Task: estimate the LAK on r2SCAN geometries result for the 54 Zn atoms in amorphous In-Zn-O with In:Zn = 1:3 (defect-free, quenched sample 6) (remark: such values missed their lab check; a learned potential made the glass).
Answer: absolute zinc-67 quadrupolar coupling C_Q averaged over all zinc atoms 21.8 MHz, mean absolute ⁶⁷Zn quadrupolar coupling constant C_Q over the 49 sites coordinated by 4 O atoms 20.4 MHz and mean absolute ⁶⁷Zn quadrupolar coupling constant C_Q over the 3 sites coordinated by 5 O atoms 22.2 MHz

Q: What does LAK on r2SCAN geometries give for the 24 Zn atoms in amorphous In-Zn-O with In:Zn = 2:1 (defect-free, quenched sample 3) (remark: such values missed their lab check; a learned potential made the glass)?
A: The absolute zinc-67 quadrupolar coupling C_Q averaged over all zinc atoms is 23.4 MHz, the mean absolute ⁶⁷Zn quadrupolar coupling constant C_Q over the 19 sites coordinated by 4 O atoms is 23.6 MHz and the mean absolute ⁶⁷Zn quadrupolar coupling constant C_Q over the 4 sites coordinated by 5 O atoms is 15.6 MHz.

Task: estimate the r2SCAN with semicore states result for the 12 Zn atoms in amorphous 1:4:1 indium-gallium-zinc oxide (defect-free, quenched sample 5) (remark: such values missed their lab check; a learned potential made the glass).
Answer: absolute zinc-67 quadrupolar coupling C_Q averaged over all zinc atoms 24.0 MHz, mean absolute ⁶⁷Zn quadrupolar coupling constant C_Q over the 7 sites coordinated by 4 O atoms 26.9 MHz and mean absolute ⁶⁷Zn quadrupolar coupling constant C_Q over the 5 sites coordinated by 5 O atoms 19.9 MHz

Q: What does r2SCAN with semicore states give for the 14 Zn atoms in amorphous 3:1:1 indium-gallium-zinc oxide (defect-free, quenched sample 6) (remark: such values missed their lab check; a learned potential made the glass)?
A: The absolute zinc-67 quadrupolar coupling C_Q averaged over all zinc atoms is 21.6 MHz and the mean absolute ⁶⁷Zn quadrupolar coupling constant C_Q over the 11 sites coordinated by 4 O atoms is 19.0 MHz.

Task: estimate the r2SCAN with semicore states result for amorphous Ga-Zn oxide (Ga:Zn = 1:1) (defect-free) (remark: such values missed their lab check; a learned potential made the glass).
Answer: maximum mean magnitude of the ⁶⁷Zn nuclear quadrupole coupling constant C_Q over 8 quenched samples 24.5 MHz, 1σ scatter of the mean quadrupole coupling constant magnitude C_Q of ⁶⁷Zn over 8 quenched samples 1.2 MHz, gallium-71 mean absolute C_Q (average of 8 quenched samples) 17.3 MHz, average magnitude of the ⁷¹Ga quadrupole coupling constant C_Q, minimum of 8 quenched samples 15.2 MHz, mean size of the quadrupole coupling C_Q of ⁷¹Ga, highest of 8 quenched samples 18.4 MHz and 1σ dispersion of the mean absolute C_Q(⁷¹Ga) over 8 quenched samples 1.1 MHz

Q: What does r2SCAN with semicore states give for the 24 Zn atoms in amorphous InGaZnO4 (cooled at 3 K/ps) (defect-free, quenched sample 6) (remark: such values missed their lab check; a learned potential made the glass)?
A: The absolute zinc-67 quadrupolar coupling C_Q averaged over all zinc atoms is 21.9 MHz, the mean absolute ⁶⁷Zn quadrupolar coupling constant C_Q over the 16 sites coordinated by 4 O atoms is 21.8 MHz and the mean absolute ⁶⁷Zn quadrupolar coupling constant C_Q over the 7 sites coordinated by 5 O atoms is 17.1 MHz.